Computed values

YInSe2S in Cm was studied in B1WC (remark: doubtful: it includes the strain energy of another functional's geometry), where its energy of mixing from YInSe3 and YInS3 in the P3m1 structure equals 17.46 meV/atom.